Computed values

At the r2SCAN-D4//PBE0-D3(BJ) level, the gas-phase reaction GeMe3(NHEt) → GeMe3(NH2) + C2H4 (remark: not checked against measurements) shows a reaction enthalpy at 298 K of 69.7 kJ/mol.
At the LAK + Landauer transport level, Cu substituting for Al at the Σ5 (310)[001] symmetric tilt grain boundary in L12 Al3Sc (0.95 solute atoms per nm²) (remark: the same calculation in r2SCAN missed its lab check on pure metals' clean boundaries; may not be converged) shows a specific resistance added to the clean boundary's of 0.030 fΩ m², a specific resistance of 1.84 fΩ m², a mean electron reflection probability of 51.6 % and a Landauer conductance per area of 0.2796 ×10¹⁵ S/m².
According to HSE06, Na on Si's site in α-quartz SiO2 in P3221 (with the pure elements as reservoirs) (remark: not checked against measurements) has a formation energy with Fermi level in mid gap of 10.61 eV, a most stable charge with Fermi level in mid gap of -1 e, a formation energy with Fermi level at valence band top (charge +1) of 8.67 eV, a formation energy with Fermi level at valence band top (charge -1) of 14.52 eV and a formation energy with Fermi level at valence band top (charge -3) of 23.75 eV.
According to RPBE//r2SCAN+rVV10, the reaction Al(en)* + 3 F* → Al vacancy + AlF3(en)(g) (en = ethylenediamine) at a top Al atom (originally bonded to 3 O and 3 F) on fluorinated α-Al2O3(0001), with 15.3 F per nm² (1.37 nm² cell) (remark: not checked against measurements) has a desorption energy of the etch product of 0.90 eV.
According to PBE0-D3(BJ) on r2SCAN+rVV10 geometries, one HF molecule in Si22C22O33H66 model of organosilicate glass (SiCOH) with a methyl-to-silicon ratio of 1 (in the limiting constriction of one cell, whose centre lies 1.59 Å from the nearest atom of the undistorted network, shortest contact 1.98 Å for H···H) (remark: not checked against measurements; the glass is a bond-switching model) has a barrier to permeation (highest point of the easiest path through the glass, relative to the free gas) of 0.06 eV and a barrier to diffusion (highest point of the easiest path through the glass, relative to the lowest site) of 0.50 eV.
At the a collision-limit estimate on PBE0-D3(BJ) level, the gas-phase reaction AuBr → Au + Br (remark: not checked against measurements) shows a log10 of an upper bound on the high-pressure rate constant in s⁻¹ (200 °C) of -13.4, a log10 of an upper bound on the high-pressure rate constant in s⁻¹ (300 °C) of -8.6 and a log10 of an upper bound on the high-pressure rate constant in s⁻¹ (400 °C) of -5.2.
At the ωB97M-V//ωB97X-D3(BJ) level, the gas-phase dissociation MoO2Cl(NH2)⁻ → MoO2(NH2) + Cl⁻ (remark: not checked against measurements; a structure keeps a stray imaginary mode) shows a dissociation energy at 0 K of 2.59 eV.
At the RPBE on rescaled r2SCAN geometries level, one chlorine atom captured by a single vacancy in W in Im-3m, No. 229 (exposed to Cl2 gas at 1 bar, equilibrium vacancy population, compound formation suppressed) (remark: not checked against measurements) shows a log10 of the solubility in Cl atoms per host atom (100 °C) of -65.3, a log10 of the solubility in Cl atoms per host atom (400 °C) of -37.7 and a log10 of the solubility in Cl atoms per host atom (800 °C) of -24.9.
At the r2SCAN-D4/SMD//B3LYP-D4 level, the Si–O bond-breaking reaction between H2O and the organosilicate low-k model compound Si(CH3)2(OH)-OSi(OH)3 in the aqueous phase (3 further explicit waters, in pure water, a second alternative to the lowest path found, associative path) (remark: this method missed its lab check) shows a Gibbs energy barrier at 25 °C (largest rise from the reactants or any minimum reached first) of 138.4 kJ/mol.
At the PBEsol at r2SCAN's lattice level, the N_i-N_i complex in wurtzite GaN (charge +2, Cs symmetry, local vibrational mode: the highest of 8 found about its light atoms, shared by the defect's N and N) (remark: the defect has a further local mode, which wasn't calculated) shows a harmonic wavenumber of 1387 cm-1.
According to scalar-relativistic PBE0, a two-atom system of uncharged Mn and Ni in free space (lowest state found, referenced to the free atoms) (remark: not checked against measurements) has an interaction energy (1.2 Å apart) of 24.61 eV, an interaction energy (1.3 Å apart) of 15.08 eV, an interaction energy (1.4 Å apart) of 8.985 eV, an interaction energy (1.5 Å apart) of 5.064 eV, an interaction energy (1.6 Å apart) of 2.597 eV and an interaction energy (1.8 Å apart) of 0.208 eV.
At the rev-vdW-DF2//r2SCAN+rVV10 level, the reaction Zr* + 4 F* + 2 Si(CH3)3(OCH3)(g) → Zr vacancy + ZrF2(OCH3)2(g) + 2 SiF(CH3)3(g) at a top Zr atom (originally bonded to already come out onto the surface, 6.4 Å from its site, and has 6 F) on F-covered monoclinic ZrO2(-111), 18.0 F atoms/nm² (rebuilt surface structure, A_cell = 1.33 nm²) (remark: r2SCAN+rVV10 missed its lab check on which materials etch; the surface has many rebuilt forms, and lower ones may exist; the surface is metastable, as it has a lower form) shows an overall reaction energy per atom removed of 1.77 eV.
According to harmonic transition-state theory on RPBE//rev-vdW-DF2, the reaction SiI2CH2CHCH2* → CH2CHCH2* + SiI2* on Si-terminated CoSi2(111) has a log10 of the forward rate constant in s⁻¹ (200 °C) of 8.9, a log10 of the forward rate constant in s⁻¹ (300 °C) of 9.8, a log10 of the forward rate constant in s⁻¹ (400 °C) of 10.4 and a log10 of the backward rate constant in s⁻¹ (300 °C, per site at unit coverages) of 9.4.
At the r2SCAN-D4//ωB97X-D3(BJ) level, gaseous Ti(NH2)2(NMe2) (name: diamido(dimethylamido)titanium) (remark: not checked against measurements; a ground state's spin is unsure; the ion is at best metastable) shows an adiabatic electron affinity of -0.11 eV and an anion vertical detachment energy of 0.25 eV.
According to r2SCAN+rVV10, α-PbO2-type TiO2 with 2 N for O and 1 O vacancy in 16 formula units (lowest-energy configuration found, zero stress) (remark: this method missed its lab check; these methods wrongly put other TiO2 phases below rutile; the α-PbO2-type cell's phonons weren't tested) has an energy relative to the rutile phase of -6.5 meV per formula unit.
At the LAK on r2SCAN geometries level, a Zn atom (bonded to 4 O; to 5 O without the defect; 2.41 Å from the defect) at interstitial H (charge -1; as a hydroxyl; nearest metals Zn at 2.4 Å, Zn at 2.4 Å, Zn at 2.4 Å, Zn at 2.9 Å and Zn at 3.0 Å) in amorphous InGaZnO4 (remark: such values missed their lab check; a learned potential made the glass; metals trap two of the electrons, and in HSE06 such forms are almost never as stable as charge +1; includes a lasting rearrangement of the glass; the sign means little, as η is near 1) shows a quadrupole coupling C_Q of ⁶⁷Zn of -16.4 MHz.
According to ωB97M-V//ωB97X-D3(BJ), cleavage of free Si(O)H2⁺ into SiH2 and O with the charge retained on the O fragment (remark: not checked against measurements; the ion is at best metastable) has a dissociation energy at 0 K of 9.54 eV.
According to r2SCAN, gallium impurity diffusion along the Σ7 [-111](321) STGB of FCC aluminum (remark: this method missed its lab check) has an activation energy including any defect formation (along [-111]) of 0.91 eV and an activation energy including any defect formation (along [1-45]) of 0.91 eV.
At the HSE06 level, polar orthorhombic (Pca21) Hf0.5Zr0.5O2 with Be on 6.25% of the cation sites and compensating vacancies on 3.12% of the O sites (stress-free, one quasi-random Hf15Zr15Be2O62 cell, single domain, axis 1 the long one and 3 along the polarization as counted from fluorite) (remark: not checked against measurements) shows an elastic constant C44 of 76 GPa, an elastic constant C55 of 62 GPa and an elastic constant C66 of 91 GPa.
At the DD-r2SCAN level, Cu on Hf's site in monoclinic HfO2 in P21/c (net spin 1 μB at charge 0 and 2 μB at charge -1, in a metastable form at charge 0) (remark: the same atoms are lower as another defect; may be a broken-symmetry spin state; the spin is unsure) shows a transition level above valence band (0/-1) of 1.13 eV and a transition level below conduction band (0/-1) of 5.45 eV.
According to HSE06, the As_Si-V_C complex in 4H-SiC (4H polytype, charge 0, spin 1/2, on the hexagonal site of Si and the quasi-cubic site of C, about Cs symmetry, nucleus: C with 4 Si at 1.87 to 1.90 Å, 1.88 Å from the atom with the most spin, mean of 2 alike) has a principal ¹³C hyperfine value (smallest in size) of 23.3 MHz, a principal ¹³C hyperfine value (middle in size) of 23.7 MHz, a principal ¹³C hyperfine value (largest in size) of 34.0 MHz and a core-polarization part of the isotropic ¹³C hyperfine coupling of -2.76 MHz.
At the r2SCAN+rVV10//rev-vdW-DF2 level, MoO(NH)Cl on β-Mo2N(001) with both Mo and N atoms in the terminating layer (remark: the same calculation in rev-vdW-DF2 missed its lab check) shows a formation energy (against Mo(s), HCl(g), NH3(g), H2O(g) and H2(g)) of -3.04 eV.
According to r2SCAN on r2SCAN+rVV10 geometries, intact adsorbed NH3 on adsorbate-free Ir (111) facet (coverage 0.98 × 10¹⁴ cm⁻²) has a work function with the adsorbate of 4.53 eV.
At the rev-vdW-DF2 level, Hf(OEt)4 adsorbed on TiN(111), with a full layer of O in the places of the next N, and H on one O in three (undissociated, 0.62 molecules/nm²) (remark: not checked against measurements; an idealized termination; counts from the monomer, though the vapour can be largely dimers; at best metastable, as a reacted form is lower in r2SCAN+rVV10) shows an adsorption energy (negative if bound) of -2.34 eV.